{"compound": "Y₈SbAs₃Te₄", "space_group": "#166", "system": "Hᵢ[0], 32-atom cell", "method": "mBEEF", "density of states within about 0.4 eV of the Fermi energy [states/eV per atom]": 0.344}